Simulation summary

Crystal	Space group	System	Method	Remark	Mean in-plane tensile surface stress [N/m]
rhombohedral silver copper oxide Ag<sub>3</sub>CuO<sub>2</sub> (10-11) surface	R-3m	outermost layer half a layer of Ag, subsurface O	r²SCAN	-	0.1
Ba3CaBi2O9	P-3m1	(01-12) surface, ending in half a plane of O over BaBi	r²SCAN	-	0.1
hexagonal Zr<sub>2</sub>V<sub>3</sub>Ru intermetallic	P6<sub>3</sub>/mmc	(0001) face, outermost layer half a layer of Ru, subsurface Zr	r²SCAN	-	2.7
PrOsPO	P4/nmm	(100) surface, ending in PrOsPO over PrOsPO	r²SCAN	-	0.8
eta-MgZn2	P63/mmc	(0001) surface, ending in half a plane of Zn over Mg	r²SCAN	-	1.4
Ni2In-type Zr<sub>2</sub>Al (11-20) surface	-	outermost layer Zr<sub>2</sub>Al, subsurface Zr<sub>2</sub>Al	r²SCAN	-	1.5
tetragonal PdPt<sub>2</sub> intermetallic	I4/mmm	(001) face, outermost layer half a layer of Pd, subsurface Pt	r²SCAN	-	1.9
Sc3InS	Pnma	(101) surface, ending in 2 Sc over S	r²SCAN	-	0.8
AuIn4S3	Pmmn	(100) surface, ending in AuIn4S3 over AuIn4S3	r2SCAN+rVV10	-	0.5
Hf2N	Pnnm	(110) surface, ending in Hf over Hf and 2 N	r²SCAN	-	1.5
orthorhombic scandium(III) sulfide (010) surface	Fddd	outermost layer Sc<sub>2</sub>S<sub>3</sub>, subsurface Sc<sub>2</sub>S<sub>3</sub>	r²SCAN	-	1.0
La4Co2Sn5	C2/m	(001) surface, ending in Sn over 2 La	r²SCAN	-	0.3
monoclinic Ni<sub>4</sub>B<sub>3</sub> (110) surface	-	outermost layer B, subsurface B and 2 Ni	r²SCAN	-	4.2
orthorhombic CuAl intermetallic	Pmma	(101) face, outermost layer Al, subsurface Cu	r²SCAN	-	2.3
NbFeSb	F-43m	(110) surface, ending in NbFeSb over NbFeSb	r²SCAN	-	1.9
wurtzite InP	P63mc	(21-30) surface, ending in InP over InP	r2SCAN+rVV10	-	0.3
Ca2ZrTiN4	P2/m	(111) surface, ending in 2 N over Ca2ZrTi	r²SCAN	-	1.5
monoclinic strontium gallium arsenide Sr<sub>3</sub>Ga<sub>2</sub>As<sub>4</sub> (10-1) surface	C2/c	outermost layer Ga, subsurface As	r2SCAN+rVV10	-	0.3
cubic Pd<sub>3</sub>Ga<sub>7</sub> intermetallic	Im-3m	(100) face, outermost layer half a layer of Ga, subsurface PdGa<sub>4</sub>	r²SCAN	-	0.2
tetragonal copper(I) azide (110) surface	I4<sub>1</sub>/amd	outermost layer N, subsurface CuN	r2SCAN+rVV10	-	0.4
silver (111) surface	-	outermost layer Ag, subsurface Ag	r²SCAN	-	1.2
monoclinic silver(II,III) oxide (010) surface	P2<sub>1</sub>/c	outermost layer O, subsurface Ag and O	r²SCAN	-	1.2
spinel tin nitride (100) surface	Fd-3m	outermost layer half a layer of Sn, subsurface 2 N	r²SCAN	-	1.1
anti-Th3P4-type Y<sub>4</sub>Sb<sub>3</sub> (100) surface	-	outermost layer half a layer of Sb, subsurface 2 Y	r2SCAN+rVV10	-	0.5
ceria (cerium dioxide)	Fm-3m	(331) face, outermost layer O, subsurface Ce	r²SCAN	-	1.9
trigonal molybdenum nickel phosphide MoNiP<sub>8</sub> (0001) surface	P-31c	outermost layer half a layer of Ni, subsurface P	r²SCAN	-	2.2
rhombohedral sodium holmium selenide NaHoSe<sub>2</sub> (0001) surface	R-3m	outermost layer half a layer of Na, subsurface Se	r2SCAN+rVV10	4f levels left out	-0.4
orthorhombic GdNiAl<sub>2</sub> intermetallic	Cmcm	(010) face, outermost layer Gd, subsurface 2 Al	r²SCAN	-	0.4
L12 HoAl<sub>3</sub> (111) surface	-	outermost layer HoAl<sub>3</sub>, subsurface HoAl<sub>3</sub>	r²SCAN	-	0.4
B2 TiIr (111) surface	-	outermost layer half a layer of Ti, subsurface Ir	r²SCAN	-	2.3
orthorhombic CuSbOSe (110) surface	Aem2	outermost layer Sb, subsurface Se	r²SCAN	-	-0.2
TbAsSe	Pnma	(010) surface, ending in TbAsSe over TbAsSe	r²SCAN	-	1.2